* N_O + H near the interface of amorphous HfO2 on amorphous In2O3, within non-crystalline In2O3, 2.3 Å from interface no. 1: TASK (remark: one site in one model; a metastable level in HSE06; the glass itself may hold the carrier; the passivant doesn't stay bonded at the defect; includes a wider rearrangement of the stack; the same calculation in HSE06 missed its lab check) E(+4/+3) − E_V, with E_V of amorphous In2O3 0.69 eV, E(+3/+2) − E_V, with E_V of amorphous In2O3 0.76 eV